Simulation summary

Within HSE06 hybrid DFT, columbite-type nickel metavanadate is found to have a calculated smallest direct gap of 3.24 eV.
Within r2SCAN+U, CeLaLi₂F₈ (I-4, no. 82) is found to have a closest Li–F contact distance of 1.89 angstrom, a closest Ce–F contact distance of 2.38 angstrom and a closest La–F contact distance of 2.40 angstrom.